DFT results

- Zr2CoS4 (Cm), (010) surface, 3.6 Å film: DFT (PBEsol) electron affinity (EA) 5.0 eV
- rhombohedral CaLa2ZrO6(11-20) surface (R-3), film 11.9 angstroms in thickness: DFT (PBEsol) electron affinity (EA) 1.8 eV
- Ca2CdO3, (001) film, about 10 Å thick ({110} on the underlying cubic axes): PBEsol+D4 electron affinity (EA) 1.9 eV
- Ba2Ag2AsSb (P-6m2), (11-20) surface, 4.7 Å film: r2SCAN meta-GGA electron affinity (EA) 2.6 eV
- Al2PAs, (110)-oriented slab, about 8 Å thick, with antimony in place of the outermost arsenic: DFT (PBEsol) electron affinity (EA) 4.4 eV
- zircon-type scandium orthovanadate(110) surface (I41/amd), film 7.2 angstroms in thickness: BLYP electron affinity (EA) 4.7 eV
- tetragonal In2BSb3(100) surface (I-4m2), film 4.2 angstroms in thickness: r2SCAN meta-GGA electron affinity (EA) 4.1 eV
- wolframite-type ScNbO4 (P2/c), (010) surface, 5.7 Å film: r2SCAN+D3(BJ)-ATM electron affinity (EA) 3.7 eV
- HfSn4S9Se, neutral S vacancy (site 9 of 9) in a sheet, cell size N_atoms = 30: optB88-vdW electron affinity (EA) 5.4 eV
- orthorhombic K2TlBr3(001) surface (Immm), film 13.9 angstroms in thickness: SCAN+rVV10 electron affinity (EA) 1.4 eV
- trigonal SnPt2Se6 (P-31m), two-dimensional (2D) nanosheet, N = 2 layers: HSE06+D3 electron affinity (EA) 4.2 eV
- orthorhombic MgHgS2(100) surface (Pna21), film 10.6 angstroms in thickness: HSE06 hybrid DFT electron affinity (EA) 4.0 eV
- Pb2CdO2I2 (C2/m), sheet, 2 layers: r2SCAN meta-GGA electron affinity (EA) 3.1 eV
- hexagonal LaYO3 (lanthanum yttriate) (P6/mmm), (10-11) surface plane, film 8.1 angstroms in thickness: r2SCAN meta-GGA electron affinity (EA) 1.2 eV
- trigonal NaIrS2(11-20) surface (P-3m1), film 9.1 angstroms in thickness: LAK electron affinity (EA) 4.1 eV
- tetragonal InAl2P2Sb(100) surface (I-4m2), film 6.2 angstroms in thickness: mBEEF electron affinity (EA) 4.9 eV
- Ga2AlSb3 (P63mc), (10-10) surface, 11.2 Å film: HISS+SOC electron affinity (EA) 3.9 eV
- Ge2SnF8, sheet: r2SCAN meta-GGA electron affinity (EA) 3.3 eV
- tetragonal SrHN(100) surface (I4mm), film 9.4 angstroms in thickness: r2SCAN meta-GGA electron affinity (EA) 1.3 eV
- Ag2GeS2Te (Imm2), (010) surface, 11.9 Å film: HISS electron affinity (EA) 4.3 eV
- SrHOI (Pnma), (010) surface, 6.3 Å film: PBEsol+D3(BJ) electron affinity (EA) 1.3 eV
- LaAs2 (P21/c), (001) surface, 20.3 Å film: BLYP electron affinity (EA) 3.0 eV
- SrY2F8 (C2), (001) surface, 5.1 Å film: DFT (PBEsol) electron affinity (EA) 1.5 eV
- ReOF2, Mn substitutional on Re in a sheet, 1 out of 8: r2SCAN meta-GGA (remark: doubtful) electron affinity (EA) 7.1 eV